Task: estimate the DFT (PBEsol) result for Al₃PSb₂ (P3m1, No. 156) (under an applied pressure of 4.5 GPa).
Answer: lattice constant a 4.095 Å, lattice constant c 10.09 Å, density 4.030 g/cm³, mean distance to the nearest neighbour 2.463 Å, shortest distance from Sb to its first shell of neighbours 2.557 Å and longest distance from Sb to its first shell of neighbours 2.601 Å

Task: estimate the r2SCAN meta-GGA result for Rb₂Na₂ThO₄ (C2/m, No. 12).
Answer: lattice constant a 13.11 Å, lattice constant b 3.766 Å, lattice constant c 9.223 Å, density 4.837 g/cm³, mean distance to the nearest neighbour 2.423 Å and β of the conventional cell 129.3 °

Task: estimate the r2SCAN meta-GGA result for LiHgBiF₆ (P3, No. 143) (+1% strain applied along the [0001] axis).
Answer: lattice constant a 5.765 Å, lattice constant c 3.829 Å, density 7.993 g/cm³, mean distance to the nearest neighbour 2.166 Å, shortest distance from F to its first shell of neighbours 2.086 Å and longest distance from F to its first shell of neighbours 2.496 Å

Q: What does r2SCAN meta-GGA give for ZrTaNb₂ (Fm-3m, No. 225)?
A: The lattice constant a is 6.726 Å, the density is 9.996 g/cm³ and the mean distance to the nearest neighbour is 2.913 Å.

Task: estimate the r2SCAN meta-GGA result for MgNi3S4 (P-43m).
Answer: lattice constant a 5.157 Å, density 3.978 g/cm³, mean distance to the nearest neighbour 2.273 Å, shortest distance from Mg to its first shell of neighbours 2.325 Å and longest distance from Mg to its first shell of neighbours 2.579 Å

Q: What does r2SCAN meta-GGA give for InAl₅PAs₅ (Pmm2, No. 25) (under an applied pressure of 8 GPa)?
A: The lattice constant a is 3.919 Å, the lattice constant b is 3.928 Å, the lattice constant c is 16.63 Å, the density is 4.252 g/cm³, the mean distance to the nearest neighbour is 2.384 Å and the shortest distance from P to its first shell of neighbours is 2.322 Å.

Q: What does r2SCAN meta-GGA give for ZrIn₃ (I4/mmm, No. 139)?
A: The lattice constant a is 4.255 Å, the lattice constant c is 9.886 Å, the density is 8.084 g/cm³, the mean distance to the nearest neighbour is 3.009 Å, the shortest distance from In to its first shell of neighbours is 3.009 Å and the longest distance from In to its first shell of neighbours is 3.261 Å.
Experiment gives ZrIn3 (I4/mmm) a = 4.3 Å (ZrAl3 type (DO23), room-temperature form).

Q: What does DFT (PBEsol) give for Ti₂Mg (C2/m, No. 12)?
A: The lattice constant a is 3.979 Å, the lattice constant b is 3.989 Å, the lattice constant c is 7.211 Å, the density is 3.623 g/cm³, the mean distance to the nearest neighbour is 2.786 Å and the mean distance from Mg to its 4 nearest neighbours is 2.817 Å.